Computed values

Q: What does PBEsol give for a (010)-oriented monoclinic Pd7 Se2 surface in P2_1/c, no. 14 (film 8.0 angstroms in thickness)?
A: The work function Φ is 5.00 eV.

Task: estimate the PBE result for Cd at the In position (Cd_In) in a sheet of ordered In0.5Ga0.5O (11.1% Cd-doped) (remark: doubtful).
Answer: work function Φ 5.26 eV

Task: estimate the PBEsol result for a (100) film of MgAg3 (about 8 Å thick).
Answer: work function Φ 4.12 eV

Q: What does rVV10 give for a (110)-oriented tetragonal Cr1 Mo2 surface in I4/mmm, no. 139 (film 6.5 angstroms in thickness) (remark: doubtful)?
A: The work function Φ is 4.90 eV.

Q: What does revPBE give for a (100)-oriented monoclinic In6 Sn1 surface in C2/m, no. 12 (film 11.2 angstroms in thickness)?
A: The work function Φ is 3.79 eV.

Q: What does optB88-vdW give for a sheet of Mo1 Nb1 O4?
A: The work function Φ is 7.81 eV.

Q: What does LDA give for a (101)-oriented CuAl2-type CrSb2 surface (film 10.8 angstroms in thickness)?
A: The work function Φ is 4.58 eV.

Task: estimate the PBEsol result for the (11-20) surface of WMo2N3 in P-6m2 (4.3 Å film).
Answer: work function Φ 4.28 eV

Q: What does r2SCAN give for a (001)-oriented orthorhombic B3 V2 surface in Cmcm, no. 63 (film 7.5 angstroms in thickness)?
A: The work function Φ is 4.73 eV.

Task: estimate the r2SCAN result for a (10-10)-oriented C14 Mg2Y surface in P6_3/mmc, no. 194 (film 10.4 angstroms in thickness).
Answer: work function Φ 3.42 eV

Task: estimate the r2SCAN result for a (100)-oriented orthorhombic B3 N1 P2 surface in Imm2, no. 44 (film 4.5 angstroms in thickness).
Answer: work function Φ 5.82 eV

Q: What does PBEsol give for a (010)-oriented orthorhombic ordered Hf0.5Ti0.5Si surface in Pmn2_1, no. 31 (film 6.6 angstroms in thickness)?
A: The work function Φ is 2.94 eV.